Formula; Symmetry; Method; Result
IrPtAl₂; P4/mmm, tetragonal; r2SCAN; formation energy per atom -0.98 eV/atom
CaZr₂Zn₆; P6/mmm, hexagonal; r2SCAN; electronic density of states at the Fermi level N(EF) 0.37 per eV per atom
RbTbSe2; R-3m; r²SCAN+rVV10; "electron DOS mass mde 1.3 m_e; effective DOS Nc (T = 300 K) 3.8e+19 cm⁻³; splitting between the lowest and second-lowest conduction bands 2.41 eV; hole effective mass 0.70 m_e; hole DOS mass mdh 1.4 m_e; effective density of states at the valence band edge at 300 K 4.3e+19 cm⁻³"
NH₄VP₂O₇; P2₁/c, monoclinic; r²SCAN+U; "effective hole mass parallel to b 24 m_e; hole effective mass at 4° from the normal to the ab plane 34 m_e"
ordered Cs₁.₅Rb₀.₅CuAs; Pm, monoclinic; HSE06; computed energy gap 1.53 eV
TiSnSe₄; P2/m, monoclinic; r²SCAN+rVV10; "volume-normalized absorption cross section of a small nanosphere in water (400–700 nm) 12 μm²/μm³; volume-normalized absorption cross section of a small nanosphere in water (700–1350 nm) 5.5 μm²/μm³"
Sc₄MnGe₈; Pmm2, orthorhombic; r2SCAN; "average QTAIM charge of Sc 1.51 e; average QTAIM charge of Mn 0.15 e; average QTAIM charge of Ge -0.78 e"
TiPtAuAl; F-43m, cubic; r2SCAN; "mean atoms-in-molecules (AIM) basin volume for Ti 9.5 Å³; mean atoms-in-molecules (AIM) basin volume for Pt 24.3 Å³; mean atoms-in-molecules (AIM) basin volume for Au 22.5 Å³; mean atoms-in-molecules (AIM) basin volume for Al 7.0 Å³"
Sr₂MgTeO₆; C2/m, monoclinic; GW (G₀W₀@r²SCAN); computed energy gap 5.60 eV
C₁₃H₈BrI₂NO; P-1, triclinic; r²SCAN+rVV10 shifted to the HSE06 gap; "RI (long-wavelength limit) 2.00; clamped-ion dielectric permittivity ε(∞) 4.01; n(589 nm) 2.16; double refraction at long wavelengths 0.677; 589 nm birefringence 0.918; Abbe value 5.8"
Rb₂Tl₄O₇; P-31m, trigonal; r²SCAN shifted to the HSE06 gap; "RI at 589 nm (polarization ⊥ c) 2.52; refractive index along the c axis at 589 nm 2.34"
YNiPd; Imma, orthorhombic; r2SCAN; "elastic constant C11 199 GPa; elastic constant C12 81.2 GPa; elastic constant C13 113 GPa; elastic constant C22 203 GPa; elastic constant C23 103 GPa; elastic constant C33 171 GPa"